r2SCAN (Freysoldt) predicts that threefold-coordinated F adjacent to Si in polar HfO₂ at Δμ(O) = −3.7 eV has a trap depth Et for the first electron of 0.687 eV, an optical trap depth of the first electron of 2.83 eV and a binding energy of 0.223 eV.